the reaction CH2CO* + O* → CHCO* + OH* on W(110) by rev-vdW-DF2 (remark: this method missed its lab check) => activation barrier from the separately adsorbed reactants 1.55 eV
reaction Ru(Me-amd)2(CO)2* + O* → Ru(Me-amd)2(CO)* + CO2* on Ru(10-11), Me-amd: N,N'-dimethylacetamidinate by rev-vdW-DF2 (remark: this method missed its lab check; only an estimate, as no saddle converged) => activation barrier from the separately adsorbed reactants 1.68 eV